r2SCAN predicts that the W-Si pair (WHf–SiHf) in monoclinic hafnium oxide (charge +2, C1 symmetry, atom: the defect's Si, with 4 O as neighbours) has a largest principal self-force constant with all other atoms frozen of 41.9 eV/Å², a middle eigenvalue of the on-site force-constant matrix with all other atoms held fixed of 37.7 eV/Å² and a self-force constant along the softest principal axis with the rest of the lattice frozen of 26.8 eV/Å². LAK on r2SCAN geometries gives an O atom (bonded to 2 In and 2 Zn; to 2 In and 1 Zn without the defect; 3.94 Å from the defect) at an O vacancy (charge +2; the missing O was bonded to 1 In, 1 Ga and 1 Zn; nearest metals Zn at 2.0 Å, Ga at 2.3 Å, In at 2.5 Å, Ga at 3.1 Å and Ga at 3.3 Å) in amorphous InGaZnO4 (remark: such values missed their lab check; a learned potential made the glass) a ¹⁷O quadrupolar coupling constant C_Q of -2.04 MHz. r2SCAN-D4/SMD//B3LYP-D4 predicts that the transformation of H₂O plus Si(OH)(OSiH₃)₃ into SiH₃(OH) plus Si(OH)₂(OSiH₃)₂ under aqueous conditions (1 M undissociated species in pure water, implicit solvent only) (remark: checked against only a few measurements) has a reaction free energy at 25 °C of 3.0 kJ mol⁻¹. harmonic transition-state theory on rev-vdW-DF2 predicts that the reaction Al(CH3)2(Cp)* → Al(CH3)2* + (Cp)* on Al-terminated γ-TiAl(110) (remark: this method missed its lab check on barriers; only an estimate, as no saddle converged; further bonds break past the saddle) has a log10 of the forward rate coefficient in s⁻¹ at 200 °C of 9.1, a log10 of the forward rate coefficient in s⁻¹ at 300 °C of 9.7, a log10 of the forward rate coefficient in s⁻¹ at 400 °C of 10.2, a log10 of the reverse rate constant in s⁻¹ at 300 °C, per site at unit coverages of 7.2 and a log10 of the reactive uptake coefficient per gas-surface collision at T = 300 °C of -0.2. B2GP-PLYP-D3(BJ)//ωB97X-D3(BJ) predicts that the reaction CH₃CHF(g) + e⁻ → CH₃CF⁻(g) + H(g) (parent molecule: 1-fluoroethyl radical) (remark: not checked against measurements) has a 0 K thermochemical threshold energy of 3.51 eV. r2SCAN-D4//ωB97X-D3(BJ) predicts that the electron-impact fragmentation of VOCl₂ gas into the cation VOCl⁺ and the atomic anion Cl⁻ (remark: not checked against measurements; an electronic state is unsure) has a 0 K thermochemical threshold energy of 9.38 eV. rev-vdW-DF2 predicts that TiH(NH₂)Cl(ads) → Ti(NH₂)Cl(ads) + H(ads) on TiN(100) with mixed N/Ti termination has a Ti–H distance in the transition state, breaking bond of 3.49 Å, a TS imaginary mode frequency with a frozen slab (absolute value) of 249 cm^-1, a q_Bader(ads) at the TS of -0.51 e and a zero-point energy contribution to the forward activation barrier of -0.08 eV. CCSD(T)//ωB97X-D3(BJ) gives the gas-phase dissociative ionization e⁻ + SeEtF → SeF + C2H5⁺ + 2 e⁻ (remark: not checked against measurements) a 0 K thermochemical threshold energy of 10.79 eV. transition-state theory on r2SCAN+rVV10 (no better than guessing on published processes) predicts that the initial uptake of (2,4-dimethylpentadienyl)(ethylcyclopentadienyl)ruthenium after the inhibitor pyridine (100 Pa; a full layer wherever it stays) on bare TiN(100) vs. amorphous SiO₂ (4.1 OH nm⁻²) (precursor supplied at 10 Pa) (remark: this method missed its lab check on sticking probabilities; first steps on ideal surfaces, not a film's selectivity; one patch of a glass that a learned potential made; the limits are for a further step that takes 1 s or no time; the slab has a lower form; this approach missed its lab check on selectivity; uptake on SiO2 is rough; uptake on TiN(100) may be too low) has a log₁₀ of uptake rate on TiN(100) over SiO₂ (lower limit, 150 °C) of -87.0 and a log10(r_TiN(100)/r_SiO₂) upper bound (150 °C) of -79.2. r2SCAN+rVV10 gives an O atom (bonded to Ru; one of 4 alike) of gaseous ruthenium tetroxide (RuO4) (molecule in isolation) a r(O-Ru) of 1.68 Å. PBEsol gives the band of the antisymmetric C-H stretch of CH3 bonded to N (the lower in wavenumber of 2 such; 4 modes per cell) at the reacting site after the step Hf(NMe2)4 → Hf(NMe2)3* + NMe2* on pristine Ru(0001) (1.0 nm² supercell) (remark: the product may have lower forms) a d_avg of the bonds involved in the stretching mode of 1.114 Å. rev-vdW-DF2 predicts that VP₄ (vanadium tetraphosphide) (C2/c, No. 15) (remark: not checked against measurements) has a formation enthalpy (from solid V and black phosphorus) of -0.4 eV/atom.